Compound  Symmetry  System  Method  Remark  Result
alpha-Ge  -  F_{i}-Va_{Ge} pair, M_tot = 2 μ_B at q = -1, M_tot = 1 μ_B at q = -2  DD-r²SCAN  the spin is unsure; one vibration describes it poorly; from an extrapolated curve; such values missed their lab check  electron–phonon coupling strength (Huang–Rhys factor) in charge state -2, from the geometry of charge state -1 21
hexagonal La2O3  P-3m1  Sn_{La} center, M_tot = 0 μ_B at q = -1, M_tot = 1 μ_B at q = -2, metastable state at q = -1  HSE06 hybrid DFT  one charge is never the lowest (negative U); one vibration describes it poorly; from an extrapolated curve; such values missed their lab check  electron–phonon coupling strength (Huang–Rhys factor) in charge state -2, from the geometry of charge state -1 87
wurtzite ZnO  P6_3mc  As_{O} center, M_tot = 0 μ_B at q = +3, M_tot = 1 μ_B at q = +2  HSE06 hybrid DFT  it has rearranged away from the named sites; the same atoms are lower as another defect; a lower electronic state was found; one charge is never the lowest (negative U); one vibration describes it poorly; from an extrapolated curve; such values missed their lab check  electron–phonon coupling strength (Huang–Rhys factor) in charge state +2, from the geometry of charge state +3 80
ferroelectric orthorhombic HfO2  -  N_{O} center, 3-fold Hf-coordinated O site, mean distance 2.10 Å, total magnetic moment 0 μB for q = +3 and 1 μB for q = +2  HISS  it has rearranged away from the named sites; a lower electronic state was found; one vibration describes it poorly; such values missed their lab check  electron–phonon coupling strength (Huang–Rhys factor) in charge state +3, from the geometry of charge state +2 35; accepting-mode phonon energy ħΩ for charge state +3, along the +3/+2 configuration coordinate 78 meV; electron–phonon coupling strength (Huang–Rhys factor) in charge state +2, from the geometry of charge state +3 110; accepting-mode phonon energy ħΩ for charge state +2, along the +3/+2 configuration coordinate 36 meV